Computed values

formula  symmetry  system  theory  ion-clamped dielectric constant passed to AMSET
CdSe  No. 154  -  perturbation theory (r2SCAN)  8.7
CaHfN2  No. 166  -  perturbation theory (r2SCAN)  8.1
chalcopyrite CuGaSe2  I-42d  -  perturbation theory (r2SCAN)  9.6
Ag2ZnSiO4  No. 7  -  perturbation theory (r2SCAN)  4.0
Zn3Al2Se6  No. 146  -  perturbation theory (r2SCAN)  5.8
chalcopyrite CuGaTe2  I-42d  -  perturbation theory (r2SCAN)  11.7
ZnIn2GeN4  No. 31  temperature: 600, bands: hse06, carriers: electrons, doping: 19  perturbation theory (r2SCAN)  6.7
Cu2ZnGeSe2S2  No. 31  -  perturbation theory (r2SCAN)  8.7
Li2SnS3  No. 9  -  perturbation theory (r2SCAN)  4.4
InAlSb2  No. 122  -  perturbation theory (r2SCAN)  12.0
chalcopyrite ZnSiSb2  -  -  perturbation theory (r2SCAN)  14.2
ScInSe2  No. 166  -  perturbation theory (r2SCAN)  10.8
MgZrO3  No. 148  temperature: 900, bands: hse06, carriers: holes, doping: 19  perturbation theory (r2SCAN)  3.9
ZnBe2Te3  No. 44  temperature: 600, bands: hse06, carriers: holes, doping: 19  perturbation theory (r2SCAN)  7.2
LaY3S6  No. 11  -  perturbation theory (r2SCAN)  6.2
Cu2BeGeS4  I-42m  -  perturbation theory (r2SCAN)  7.9
ZnBeTe2  I-42d  temperature: 600, bands: hse06, carriers: electrons, doping: 19  perturbation theory (r2SCAN)  7.4
Cu2InAlSe2S2  No. 1  -  perturbation theory (r2SCAN)  7.7
Al4SnSb2Te  No. 121  -  perturbation theory (r2SCAN)  10.8
ZnIn3AsSe4  No. 1  -  perturbation theory (r2SCAN)  7.6
MgZnTeSe  No. 160  -  perturbation theory (r2SCAN)  5.8
Ag2MgGeS4  No. 7  temperature: 900, bands: hse06, carriers: electrons, doping: 19  perturbation theory (r2SCAN)  5.6
Zn2OS  No. 122  -  perturbation theory (r2SCAN)  5.2
SnS2  No. 227  -  perturbation theory (r2SCAN)  6.4